First-principles data

Mn4Ni5Sb4 (P-4m2) by DFT-r2SCAN => net magnetization 1.29 μ_B/atom
Er2TeS2 (Immm) by r²SCAN+rVV10 (remark: 4f moments left out) => net magnetization 0.00 μ_B/atom
NbON (P4/nmm) by r²SCAN+D4 => net magnetization 0.00 μ_B/atom
Ca6InSbO2 (Fm-3m) by DFT-r2SCAN => net magnetization 0.00 μ_B/atom